DFT results

Within DFT-LDA, Ru₂W₂V₃Ta₅ (I4mm) is found to have a D(E) averaged from about 0.4 eV below to about 0.4 eV above EF of 0.681 states/eV per atom.
Within HSE06 hybrid DFT, VZrTa₄N₆ (P-6) is found to have a D(E) averaged from about 0.4 eV below to about 0.4 eV above EF of 0.131 states/eV per atom.
Within HSE06 hybrid DFT, TiAsTe (C2/m) is found to have a D(E) averaged from about 0.4 eV below to about 0.4 eV above EF of 0.138 states/eV per atom.
Within r2SCAN meta-GGA, Lu3S4 (C2/m) is found to have a D(E) averaged from about 0.4 eV below to about 0.4 eV above EF of 0.228 states/eV per atom and a max. Γ phonon freq. (computed cell) of 345.3 cm⁻¹.
Nb₂Zr (Fmmm) was studied in rev-vdW-DF2, where its D(E) averaged from about 0.4 eV below to about 0.4 eV above EF equals 1.364 states/eV per atom.
BeZnAsH (P3m1) was studied in DFT (PBEsol), where its D(E) averaged from about 0.4 eV below to about 0.4 eV above EF equals 0.182 states/eV per atom and its max. Γ phonon freq. (computed cell) equals 1587 cm⁻¹.
AlNi₄Ta₂Ge₅ (I4/mmm) was studied in r2SCAN meta-GGA, where its D(E) averaged from about 0.4 eV below to about 0.4 eV above EF equals 0.471 states/eV per atom and its max. Γ phonon freq. (computed cell) equals 300.4 cm⁻¹.
Mn2Fe4AlIn5 (I4/mmm) was studied in r2SCAN meta-GGA, where its D(E) averaged from about 0.4 eV below to about 0.4 eV above EF equals 0.580 states/eV per atom, its DOS spin polarization near EF equals -58.03 %, its max. Γ phonon freq. (computed cell) equals 285.3 cm⁻¹ and its highest spin magnetic moment among all atomic sites equals 3.868 μB.
Ca2NiSbO6 (Fm-3m) was studied in HSE12, where its D(E) averaged from about 0.4 eV below to about 0.4 eV above EF equals 0.114 states/eV per atom and its max. Γ phonon freq. (computed cell) equals 799.4 cm⁻¹.
Within r²SCAN+SOC, Pd₄Te₃Se₅ (P3m1) is found to have a D(E) averaged from about 0.4 eV below to about 0.4 eV above EF of 0.416 states/eV per atom and an enthalpy of mixing ΔH_mix from the P-3m1 end members PdTe₂ and PdSe₂ of 2.121 meV atom⁻¹.
Within HSE12, GaFe₃Sb₂ (P6/mmm) is found to have a D(E) averaged from about 0.4 eV below to about 0.4 eV above EF of 0.376 states/eV per atom and a highest spin magnetic moment among all atomic sites of 3.191 μB.
Ag₄YBa (C2/m) was studied in SG4, where its D(E) averaged from about 0.4 eV below to about 0.4 eV above EF equals 0.593 states/eV per atom.